Calculated properties

* transition state of the gas-phase reaction Ru(C2H5)Cp(CO)2 + Si(OH)(NH2)3 → Ru(OSi(NH2)3)Cp(CO)2 + C2H6, singlet path; second reactant: a molecular model of a silanol on nitride; surface modeled: silicon nitride: ωB97X-D3(BJ) (remark: another of the model's groups binds in the highest saddle, which may lie too low) Mayer bond order of the incipient H···C bond 0.41